| formula | case | functional | remark | average O–Ge bond length (2 bonds of the defect O, 64-site supercell, single k-point) [Å] | smallest bond length r(F–Ge) at the defect centre (64-site cell, one-point Brillouin-zone sampling) [Å] |
|---|---|---|---|---|---|
| diamond-cubic Ge | O at an interstitial site adjacent to F at an interstitial site (Oᵢ–Fᵢ), experimental lattice parameters, charge state -1, Cs symmetry | HSE06 | the cell may be too small | 1.767 | 2.220 |